Task: estimate the optB88-vdW//rev-vdW-DF2 result for the reaction Ru(C2H5)Cp(CO)2* + O* → Ru(CH3CH)Cp(CO)2* + OH* on Ru(0001) precovered with 7.5 O per nm² (1.59 nm² surface supercell) (remark: the same calculation in rev-vdW-DF2 missed its lab check on clean surfaces' barriers; the clean surface's cell may differ in width).
Answer: difference in gas-referenced transition-state energy between the covered and clean surfaces (covered − clean) 1.54 eV